Simulation summary

r2SCAN meta-GGA gives a Na_K⁰ center (20-fold site) in K3NaP2O6F2 (P-3m1, trigonal) (28-atom cell, from the pure elements) a formation energy of 0.4 eV. r2SCAN meta-GGA predicts that the (110) face of tantalum titanium vanadium carbide Ta3TiVC5 (I4mm, tetragonal) (6.6 Å film) has a mean distance to the nearest neighbour of 2.111 Å, a distance between the film's outermost nuclei of 4.552 Å and a shortest distance between two atoms of 1.952 Å. HSE06 hybrid DFT gives a Bi_Nb center (site 1 of 3) in Nb6CN5 (P-6m2, hexagonal) (1 in 24) a density of states within about 0.4 eV of the Fermi level of 0.215 states/eV per atom. DFT (PBEsol) predicts that a Se_P center in Ca2Ni4PAs3 (P-4m2, tetragonal) (1 in 4) has a substitution energy of 0.3 eV.